Calculated properties

With PBEsol at r2SCAN's lattice, we obtain for the N-As pair (N<sub>i</sub>–As<sub>Si</sub>) in 4H-SiC in P6<sub>3</sub>mc (4H polytype, charge +1, C1 symmetry) a bond length r(N–C) in the defect centre of 1.350 Å.